Calculations on MgAl2O4 (magnesium aluminium oxide) in Imma with LDA yield a calculated energy band gap of 4.66 eV.
With GW (G0W0@LDA), we obtain for BeLiP in P4/nmm a calculated energy band gap of 2.12 eV.
Calculations on GePdTi in P4/nmm with LAK yield a density of states within about 0.2 eV of the Fermi energy of 0.718 states/eV per atom.
With PBEsol, we obtain for As2GaIn3N2 in Pmm2 a V/N of 19.9 Å3/atom.